Calculated properties

When Cs$_{2}$Rb$_{2}$AuI$_{2}$Cl (P2/m, No. 10) is calculated with AM05 (remark: doubtful: it includes the strain energy of another functional's geometry), the formation energy is -1.29 eV per atom.

When PbAl$_{4}$Sb$_{4}$S (R3m, No. 160) is calculated with r2SCAN, the formation energy is -0.30 eV per atom.

We ran r2SCAN on ordered Mg$_{0.6}$Zn$_{0.4}$S$_{0.4}$Se$_{0.2}$Te$_{0.4}$ (Cm, No. 8) and found that its formation energy is -1.07 eV per atom.

We ran MACE-MPA-0 (machine-learned potential) on IrCu$_{2}$ (P-62m, No. 189) and found that its formation energy is 0.24 eV per atom.